Computed values

- a-Si<sub>4</sub>O<sub>5</sub>N<sub>2</sub>, reaction Si-O + H2 → Si-H + H-O of one molecule with one Si-O bond, transition state for one representative 1.62 Å bond, attacked Si coordinated to 3 O and 1 N, leaving O coordinated to 2 Si at 124° to that bond: r²SCAN+rVV10 (remark: a learned potential made the glass; the attacked bond doesn't fully break) ν<sub>imag</sub> (rest of the glass frozen) 877 cm^-1, distance between the attacked Si and the leaving O 1.79 Å, distance between the attacked Si and the attacking H of the molecule 1.65 Å, distance between the attacking H of the molecule and the transferred H 1.23 Å, r(leaving O···transferred H) 1.08 Å
- hydrogenated amorphous silicon (a-Si:H) containing 10% hydrogen (H<sub>12</sub>Si<sub>108</sub> supercell), reaction Si-H + CH3OH → Si-OCH3 + H2 of one molecule with one Si-H bond, at one 1.49 Å bond picked for a low product, with the attacked Si bonded to 1 H and 3 Si, and the leaving H to 1 Si, at the transition state: r²SCAN+rVV10 (remark: a learned potential made the glass) ν<sub>imag</sub> (rest of the glass frozen) 1132 cm^-1, distance between the attacked Si and the leaving H 1.75 Å, distance of the molecule's oxygen atom from the attacked silicon atom 1.84 Å, interatomic distance between the reacting molecule's O and the migrating H 1.14 Å, d(H_leaving–H_transferred) 1.13 Å
- Si<sub>52</sub>N<sub>56</sub>H<sub>16</sub> model of Si-rich a-SiN:H with 13% hydrogen content, reaction Si-Si + H2 → Si-H + H-Si of one molecule with one Si-Si bond, at one 2.37 Å bond picked as typical, with the attacked Si bonded to 2 N and 2 Si, and the leaving Si to 1 H, 2 N and 1 Si at angles of 100°, 114° and 119° to the bond, at the transition state: r²SCAN+rVV10 (remark: the glass is a bond-switching model; other bonds change too; the highest of 2 saddles; a higher saddle may lie on the way) ν<sub>imag</sub> (rest of the glass frozen) 635 cm^-1, attacked silicon to leaving silicon distance 3.01 Å, distance between the attacked Si and the attacking H of the molecule 1.60 Å, distance between the attacking H of the molecule and the transferred H 2.13 Å, r(leaving Si···transferred H) 2.12 Å
- a-HfSiO<sub>4</sub>, reaction Hf-O + H2S → Hf-SH + H-O of one molecule with one Hf-O bond, in the activated complex formed at one typical 2.06 Å bond, where the attacked Hf has 6 O ligands and the departing O binds 3 Hf at 111° and 115° to that bond: r²SCAN+rVV10 (remark: a learned potential made the glass; other bonds change too; the attacked bond doesn't fully break) ν<sub>imag</sub> (rest of the glass frozen) 621 cm^-1, distance between the attacked Hf and the leaving O 2.14 Å, distance of the molecule's sulfur atom from the attacked hafnium atom 3.20 Å, interatomic distance between the reacting molecule's S and the migrating H 1.66 Å, r(leaving O···transferred H) 1.18 Å
- BPSG with an atomic ratio B:P:Si = 3:2:14 (modeled as Si<sub>28</sub>B<sub>6</sub>P<sub>4</sub>O<sub>75</sub>), reaction P-O + H2S → P-SH + H-O of one molecule with one P-O bond, one 1.58 Å P–O bond chosen for a low transition state, attacked P bonded to 4 O, leaving O bonded to 1 P and 1 Si at 131° to the bond, at the transition state: r²SCAN+rVV10 (remark: the glass is a bond-switching model; other bonds change too; the highest of 2 saddles; a higher saddle may lie on the way) ν<sub>imag</sub> (rest of the glass frozen) 74 cm^-1, distance between the attacked P and the leaving O 2.21 Å, distance of the molecule's sulfur atom from the attacked phosphorus atom 2.08 Å, interatomic distance between the reacting molecule's S and the migrating H 3.56 Å, r(leaving O···transferred H) 1.62 Å
- fluorine-doped silicate glass (SiOF) with 7 at% F (Si<sub>36</sub>F<sub>8</sub>O<sub>68</sub> supercell), reaction Si-O + H2S → Si-SH + H-O of one molecule with one Si-O bond, at one 1.62 Å bond picked for a low transition state, with the attacked Si bonded to 1 F and 3 O, and the leaving O to 2 Si at an angle of 122° to the bond, at the transition state: r²SCAN+rVV10 (remark: the glass is a bond-switching model) ν<sub>imag</sub> (rest of the glass frozen) 731 cm^-1, distance between the attacked Si and the leaving O 1.79 Å, distance of the molecule's sulfur atom from the attacked silicon atom 2.38 Å, interatomic distance between the reacting molecule's S and the migrating H 1.63 Å, r(leaving O···transferred H) 1.19 Å